Simulation summary

When the etch step (*O)2SiF2 + COF2(g) → (*O)SiF3 + *OCOF (COF2 breaking the Si-O back bond; once the site has reacted with 1 HF) on α-cristobalite SiO2(101) with a surface fluorine density of 4.9 nm⁻² (1.63 nm² cell) is calculated with rev-vdW-DF2//r²SCAN+rVV10 (remark: r2SCAN+rVV10 missed its lab check on barriers), the activation energy Ea with respect to the adsorbed reactant state is 1.73 eV, the transition-state energy relative to the separated reactants is 1.51 eV, the activation energy of the reverse reaction is 1.63 eV and the ΔE‡_overall (maximum of Ej − Ei with state j after state i) is 1.73 eV.

When the reaction SiHCl3(g) → SiCl3* + H* (dissociative adsorption) at neighbouring atoms of two dimers in one row (bare Si and bare Si) on unpassivated, adsorbate-free Si(001) surface, 2×1 (2.36 nm² cell) is calculated with HSE06-D3(BJ)//r²SCAN+rVV10 (remark: r2SCAN+rVV10 missed its lab check on barriers; the path was followed in a higher electronic state), the energy barrier measured from the adsorbed state is 0.22 eV, the transition-state energy relative to the separated reactants is -0.33 eV, the reverse reaction barrier is 2.18 eV and the overall barrier height, largest energy difference between any state and a later, higher one is 0.22 eV.